First-principles data

At the DFT (r2SCAN) level, an In atom (bonded to 5 O; 3.86 Å from the defect) at an O vacancy holding one H (charge +1; as H on metal; the missing O was bonded to 1 In and 2 Ga; nearest metals Ga at 2.0 Å, In at 2.0 Å, Ga at 2.4 Å, Ga at 3.5 Å and Zn at 3.5 Å) in a-InGaZnO (In:Ga:Zn = 2:3:1) (remark: not checked against measurements; a learned potential made the glass; without the cell's charged background, about 0.2 eV higher per unit of positive charge; with the core hole its sign may differ) shows a ΔEB(In 1s, initial state) with respect to the pristine-film In average of 0.28 eV and an initial-state In 1s core-level binding energy shift relative to the same atom in the defect-free structure of 0.09 eV. According to hybrid DFT (HSE06), the (F_O + F_O) complex in orthorhombic HfO2 (space group Pca21, orthorhombic) (charge-state-specific ground-state geometry) (remark: the pair may not be bound; it may have changed its form; not checked against measurements) has a thermodynamic transition level ε(+2/0) relative to the valence band maximum under +2% biaxial strain in the (001) plane of 5.211 eV. According to PBE0-D3(BJ)//ωB97X-D3(BJ), the gas-phase electron-impact dissociative ionization e + Cr(PF3)2 → Cr(PF3)⁺ + PF3 + 2e (remark: not checked against measurements) has a thermochemical reaction threshold ΔE(0 K) of 6.48 eV. At the ωB97X-D3(BJ) level, the transition state of the gas-phase reaction CoCp(CO) + HOSiH2OSiH2OH → CoH(OSiH2OSiH2OH)Cp(CO) (triplet path; second reactant: a molecular model of a pair of neighbouring silanols; surface modeled: silica) shows a modulus of the imaginary frequency ω‡ of 730 cm-1, a length of the additional Co-O bond between the two reactants of 2.47 Å, a Mayer bond order for the additional inter-reactant Co-O bond of 0.18, a q_Hirshfeld (first reactant fragment) of 0.28 e and a total spin population on the atoms of the first reactant of 2.02. At the LAK on r²SCAN geometries level, a Ga atom (bonded to 4 O and 1 H; to 5 O without the defect; 2.04 Å from the defect) at an O vacancy holding one H (charge +1; as H on metal; the missing O was bonded to 3 Ga; nearest metals Ga at 1.7 Å, Ga at 2.0 Å, Ga at 2.0 Å, Ga at 2.9 Å and Ga at 3.1 Å) in amorphous-phase Ga2O3 (remark: such values missed their lab check; a learned potential made the glass) shows a ⁷¹Ga quadrupolar coupling constant C_Q of 5.9 MHz. At the r²SCAN-D4//ωB97X-D3(BJ) level, the bimolecular oxidative-addition reaction between Ni(CO)3(g) and Si2H6(g) producing Ni(SiH3)2(CO)3(g) (remark: the same calculation in ωB97M-V missed its lab check on activation energies) shows an activation enthalpy at 298 K relative to the separated reactants on the singlet surface of 0.5 kJ/mol. According to harmonic transition-state theory on rev-vdW-DF2, the bond scission of adsorbed C2H6 that gives C2H5* and H* on molybdenum (321) (remark: this method missed its lab check on barriers) has a log10(k1/s⁻¹), forward step, T = 200 °C of 8.2, a log10(k1/s⁻¹), forward step, T = 300 °C of 8.8, a log10(k1/s⁻¹), forward step, T = 400 °C of 9.2, a 300 °C reverse rate constant per site at unit coverages, log10(k/s⁻¹) of 0.9 and a log10 of the probability of reaction per surface impingement from the gas at 300 °C of -2.8. At the ωB97X-D3(BJ) level, gaseous Au(CO)⁺ (singlet, cation of: carbonylgold) shows a harmonic wave number ν̃ of vibration 1 of 4 in order of increasing energy of 305 cm-1, a harmonic wave number ν̃ of vibration 2 of 4 in order of increasing energy of 307 cm-1, a harmonic wave number ν̃ of vibration 3 of 4 in order of increasing energy of 368 cm-1 and a harmonic wave number ν̃ of vibration 4 of 4 in order of increasing energy of 2353 cm-1. At the DFT (r2SCAN) level, the Σ21 (4-21)[11-2] symmetric tilt grain boundary in bcc W (remark: this method missed its lab check) shows a γGB of 2.845 J/m2 and an areal excess volume of 0.33 Å. According to r²SCAN ΔSCF on r²SCAN+rVV10 geometries, a C atom (bonded to 3 H and C; C-C 1.53 Å; one of 2 alike) of intact adsorbed AlEt3 on bare CoSi2(111), ending in a Si-Co-Si trilayer (coverage 0.91 per nm²) (remark: its lab check passed, but had no case like this; at best metastable, as a reacted form is lower) has a C 1s binding energy (referenced to the Fermi level, calibrated to one measured line) of 283.87 eV. At the RPBE//rev-vdW-DF2 level, the reaction H2* → 2 H* on Al/Sc-terminated Al3Sc(111) precovered with 13.8 Al per nm² (1.16 nm² cell) (remark: only an estimate, as no saddle converged) shows a forward barrier Ea,fwd, referenced to the adsorbed reactant of 0.88 eV, an ETS − E(separately adsorbed products) of 0.53 eV and a TS energy vs. gas-phase reactant of 0.89 eV. At the r²SCAN+rVV10 level, a parallel-plate capacitor of wurtzite-type AlN(0001) with both Ta(111) plates grounded (8-cation-layer monodomain film, abrupt interfaces, body-centered cubic tantalum strained to match) (remark: not checked against measurements; an electrode reconstructed) shows a normal component of the zero-field polarization for the geometry of the film's central layers, measured from the centrosymmetric layered hexagonal structure of 135.5 μC/cm2, a displacement field D in the middle of the film of 135.7 μC/cm2 and a through-thickness strain in the middle of the film relative to bulk strained to the same in-plane lattice of 0.0 %.